Within TASK on r2SCAN geometries, the F-43m InSb host with boron incorporated at 3.12% of the indium lattice positions (4.5×10²⁰ cm⁻³) (neutral dopants in a periodic supercell, lattice constants fixed at the undoped r2SCAN+rVV10 values, without SOC) (remark: not checked against measurements) is found to have a scattering potential of the dopant for conduction electrons (product of cell volume and r.m.s. matrix element, wave vector change 0.83 Å⁻¹, 0.74 eV from the band edge) of 250 eV Å³.

Within LAK on r2SCAN geometries, the F-43m AlP host with tellurium incorporated at 1.56% of the phosphorus lattice positions (3.8×10²⁰ cm⁻³) (periodically repeated neutral dopants, lattice constants fixed at the undoped r2SCAN values, no SOC) (remark: not checked against measurements) is found to have a scattering potential of the dopant for conduction electrons (product of cell volume and r.m.s. matrix element, wave vector change 1.15 Å⁻¹, 0.00 eV from the band edge) of 110 eV Å³.

Within HSE06 on r2SCAN geometries, cubic SrTiO₃ (Pm-3m) doped with Si on 12.5% of the Ti sites (2.1×10²¹ cm⁻³) (periodically repeated neutral dopants, lattice constants fixed at the undoped r2SCAN values, no SOC) (remark: not checked against measurements) is found to have a scattering potential of the dopant for conduction electrons (product of cell volume and r.m.s. matrix element, wave vector change 0.80 Å⁻¹, 0.09 eV from the band edge) of 58 eV Å³.

Within TASK on r2SCAN geometries, BAs (F-43m) with Si on 6.25% of the B sites (2.3×10²¹ cm⁻³) (periodic array of neutral dopants, at the undoped r2SCAN lattice, no spin-orbit coupling) (remark: not checked against measurements) is found to have a scattering potential of the dopant for conduction electrons (product of cell volume and r.m.s. matrix element, wave vector change 1.31 Å⁻¹, 0.22 eV from the band edge) of 31 eV Å³.

Within LAK on r2SCAN geometries, silicon-doped α-Ga₂O₃ (R-3c), 6.25% Ga-site substitution, 2.6×10²¹ cm⁻³ (periodically repeated neutral dopants, lattice constants fixed at the undoped r2SCAN values, no SOC) (remark: not checked against measurements) is found to have a scattering potential of the dopant for conduction electrons (product of cell volume and r.m.s. matrix element, wave vector change 0.86 Å⁻¹, 1.91 eV from the band edge) of 25 eV Å³.

Within TASK on r2SCAN geometries, cubic SrTiO₃ (Pm-3m) with F/(F+O) = 1.23% (6.2×10²⁰ cm⁻³) (periodically repeated neutral dopants, lattice constants fixed at the undoped r2SCAN values, no SOC) (remark: not checked against measurements; forms that distort the whole host were lower) is found to have a scattering potential of the dopant for conduction electrons (product of cell volume and r.m.s. matrix element, wave vector change 0.54 Å⁻¹, 0.04 eV from the band edge) of 3 eV Å³.

hydrogen-doped α-Ga₂O₃ (R-3c), 2.08% O-site substitution, 1.3×10²¹ cm⁻³ (periodically repeated neutral dopants, lattice constants fixed at the undoped r2SCAN values, no SOC) was studied in HSE06 on r2SCAN geometries (remark: not checked against measurements), where its scattering potential of the dopant for conduction electrons (product of cell volume and r.m.s. matrix element, wave vector change 0.70 Å⁻¹, 1.31 eV from the band edge) equals 160 eV Å³.

InAlP2 (P-4m2) with S on 3.12% of the P sites (6.8×10²⁰ cm⁻³) (ordered alloy, periodic array of neutral dopants, at the undoped r2SCAN lattice, no spin-orbit coupling) was studied in DFT-r2SCAN (remark: not checked against measurements), where its scattering potential of the dopant for conduction electrons (product of cell volume and r.m.s. matrix element, wave vector change 1.11 Å⁻¹, 0.14 eV from the band edge) equals 62 eV Å³.

SnO₂ (P42/mnm) heavily doped with I to 1.7×10²¹ cm⁻³ (3.12% substitution of O) (q = 0 dopants in a periodic supercell, undoped-host r2SCAN lattice parameters, site symmetry C_s, scalar-relativistic) was studied in LAK on r2SCAN geometries (remark: not checked against measurements; the host is distorted throughout the cell; another form is close in energy, and other methods may prefer it), where its scattering potential of the dopant for conduction electrons (product of cell volume and r.m.s. matrix element, wave vector change 0.82 Å⁻¹, 1.90 eV from the band edge) equals 37 eV Å³.

InGaZnO4 (R3m) with B on 6.25% of the Ga sites (7.7×10²⁰ cm⁻³) (crystal with Ga and Zn in separate layers, periodic array of neutral dopants, at the undoped r2SCAN lattice, site symmetry m, no spin-orbit coupling) was studied in TASK on r2SCAN geometries (remark: not checked against measurements), where its scattering potential of the dopant for conduction electrons (product of cell volume and r.m.s. matrix element, wave vector change 0.60 Å⁻¹, 1.09 eV from the band edge) equals 20 eV Å³.

the F-43m InAs host with scandium incorporated at 3.12% of the indium lattice positions (5.6×10²⁰ cm⁻³) (neutral dopants in a periodic supercell, lattice constants fixed at the undoped r2SCAN+rVV10 values, without SOC) was studied in HSE06 on r2SCAN geometries (remark: not checked against measurements), where its scattering potential of the dopant for conduction electrons (product of cell volume and r.m.s. matrix element, wave vector change 0.90 Å⁻¹, 1.27 eV from the band edge) equals 110 eV Å³.

Within LAK on r2SCAN geometries, AlN (space group P63mc) doped with 1.3×10²¹ cm⁻³ Se (2.78% of the N sublattice) (q = 0 dopants in a periodic supercell, undoped-host r2SCAN lattice parameters, site symmetry C_s, scalar-relativistic) (remark: not checked against measurements) is found to have a scattering potential of the dopant for conduction electrons (product of cell volume and r.m.s. matrix element, wave vector change 0.63 Å⁻¹, 0.80 eV from the band edge) of 44 eV Å³.

Within LAK on r2SCAN geometries, rhombohedral InGaZnO₄ (R3m) with Lu substituting for 11.1% of the Zn (1.4×10²¹ dopants per cm³) (non-SOC calculation, crystal with distinct Ga and Zn layers, ordered array of charge-neutral dopants, undoped lattice constants from r2SCAN) (remark: not checked against measurements) is found to have a scattering potential of the dopant for conduction electrons (product of cell volume and r.m.s. matrix element, wave vector change 0.73 Å⁻¹, 1.51 eV from the band edge) of 3 eV Å³.

heavily As-doped diamond (Fd-3m, doping concentration 2.8 × 10²¹ cm⁻³, 1.56% of C lattice sites) (periodically repeated neutral dopants, lattice constants fixed at the undoped r2SCAN values, no SOC) was studied in DFT-r2SCAN (remark: not checked against measurements), where its scattering potential of the dopant for conduction electrons (product of cell volume and r.m.s. matrix element, wave vector change 0.88 Å⁻¹, 0.00 eV from the band edge) equals 39 eV Å³.

Within r2SCAN on r2SCAN+rVV10 geometries, Te-site-doped 2H-MoTe₂ (P63/mmc) with an atomic ratio Br/(Te + Br) of 1.56% (4.1×10²⁰ cm⁻³) (bulk layered host, neutral dopants in periodic supercell geometry, lattice held at undoped r2SCAN+rVV10 values, site sym. 3m, w/o SOC) (remark: not checked against measurements; another form is close in energy, and other methods may prefer it) is found to have a scattering potential of the dopant for conduction electrons (product of cell volume and r.m.s. matrix element, wave vector change 0.89 Å⁻¹, 0.05 eV from the band edge) of 43 eV Å³.

InGaZnO₄ (R3m) doped with tungsten to 4.9×10²⁰ atoms/cm³ (4% of the indium sites) (Ga and Zn on distinct layers, neutral supercell dopants, host r2SCAN lattice constants, 3m site symmetry, SOC neglected) was studied in DFT-r2SCAN (remark: not checked against measurements; dopant states pin the Fermi level, so the carrier count is an estimate), where its scattering potential of the dopant for conduction electrons (product of cell volume and r.m.s. matrix element, wave vector change 0.50 Å⁻¹, 0.80 eV from the band edge) equals 55 eV Å³.

InN (P63mc) with Te on 6.25% of the N sites (2.0×10²¹ cm⁻³) (periodic array of neutral dopants, at the undoped r2SCAN lattice, no spin-orbit coupling) was studied in TASK on r2SCAN geometries (remark: not checked against measurements), where its scattering potential of the dopant for conduction electrons (product of cell volume and r.m.s. matrix element, wave vector change 0.55 Å⁻¹, 1.44 eV from the band edge) equals 88 eV Å³.

Se-doped InAlP₂ (P4̅m2), 1.56% Se_P, 3.4×10²⁰ cm⁻³ (ordered alloy supercell, periodic charge-neutral doping, pristine r2SCAN lattice constants, SOC not included) was studied in LAK on r2SCAN geometries (remark: not checked against measurements), where its scattering potential of the dopant for conduction electrons (product of cell volume and r.m.s. matrix element, wave vector change 1.11 Å⁻¹, 0.14 eV from the band edge) equals 98 eV Å³.

InN:C (P6₃mc) with [C] = 4.5×10²⁰ cm⁻³ (1.39% of In sites) (q = 0 dopants in a periodic supercell, undoped-host r2SCAN lattice parameters, site symmetry C_s, scalar-relativistic) was studied in TASK on r2SCAN geometries (remark: not checked against measurements), where its scattering potential of the dopant for conduction electrons (product of cell volume and r.m.s. matrix element, wave vector change 0.37 Å⁻¹, 0.90 eV from the band edge) equals 5 eV Å³.

cubic SrTiO3 (Pm-3m) with Si on 6.25% of the Ti sites (1.0×10²¹ cm⁻³) (periodic array of neutral dopants, at the undoped r2SCAN lattice, no spin-orbit coupling) was studied in TASK on r2SCAN geometries (remark: not checked against measurements), where its scattering potential of the dopant for conduction electrons (product of cell volume and r.m.s. matrix element, wave vector change 0.80 Å⁻¹, 0.09 eV from the band edge) equals 56 eV Å³.

InAlP2 (P-4m2) with Te on 3.12% of the P sites (6.8×10²⁰ cm⁻³) (ordered alloy, periodic array of neutral dopants, at the undoped r2SCAN lattice, no spin-orbit coupling) was studied in LAK on r2SCAN geometries (remark: not checked against measurements), where its scattering potential of the dopant for conduction electrons (product of cell volume and r.m.s. matrix element, wave vector change 1.11 Å⁻¹, 0.14 eV from the band edge) equals 89 eV Å³.

Within TASK on r2SCAN geometries, GaN (space group P63mc) doped with 2.7×10²¹ cm⁻³ Zr (6.25% of the Ga sublattice) (periodically repeated neutral dopants, lattice constants fixed at the undoped r2SCAN values, no SOC) (remark: not checked against measurements; dopant states pin the Fermi level, so the carrier count is an estimate) is found to have a scattering potential of the dopant for conduction electrons (product of cell volume and r.m.s. matrix element, wave vector change 0.61 Å⁻¹, 1.21 eV from the band edge) of 26 eV Å³.